First-principles data

Within DFT-HSE06, Fe3 Ga1 Si2 (P6/mmm, no. 191) (biaxial ε∥ = -1.6%, (0001) plane) is found to have a calculated electronic band gap of 0.0 eV.
CsC (P-62m) was studied in DFT-HSE06, where its calculated electronic band gap equals 4.1 eV.
Mg6Hf2ZrIn3 (C2/m) (at 8 GPa) was studied in DFT-r2SCAN, where its calculated electronic band gap equals 0.0 eV.
Within HISS, YScIn2N4 (P4mm) (+2% biaxial strain in the (001) plane) is found to have a calculated electronic band gap of 2.0 eV.
Within DD-PBE0, MgCdO2 (R-3m) (+2% biaxial strain in the (0001) plane) is found to have a calculated electronic band gap of 3.0 eV.
Within GW (G₀W₀@HSE06), C4 K3 N4 Na1 (Pm, no. 6) is found to have a calculated electronic band gap of 9.6 eV.
Within DFT-HSE06, B2 MnZn is found to have a calculated electronic band gap of 0.0 eV.
Within DFT-HSE06, Mg2La2Ag3AuIn2 (C2) is found to have a calculated electronic band gap of 0.0 eV.
Ge1 Hf3 Sn2 (P3m1, no. 156) was studied in DFT-HSE06, where its calculated electronic band gap equals 0.0 eV.
Within r²SCAN+rVV10+SOC, C4 Mg1 N4 Pb1 S4 (I-4, no. 82) is found to have a calculated electronic band gap of 2.0 eV.
Within rev-vdW-DF2, TiPtSi (P63mc) is found to have a calculated electronic band gap of 0.0 eV.
TiNbN (P4/nmm) was studied in WC, where its calculated electronic band gap equals 0.0 eV.
Co2 Fe1 Sn1 (P4/mmm, no. 123) was studied in DFT-PBEsol, where its calculated electronic band gap equals 0.0 eV.
VS (vanadium monosulfide) (Cm, no. 8) was studied in DFT-HSE06 (remark: doubtful: a missing or small moment may come from starting with too little spin, or none), where its calculated electronic band gap equals 0.0 eV.
CdSe (cadmium selenide) (P4₂/mnm, no. 136) (+1.2% shear deformation between [110] and [001]) was studied in HSE12, where its calculated electronic band gap equals 1.9 eV. In the lab, unstrained CdSe (P63mc) shows a band gap of 1.7 eV (300 K).
Within PBEsol+DMFT, Cu1 In3 Ni2 (P-3m1, no. 164) is found to have a calculated electronic band gap of 0.0 eV.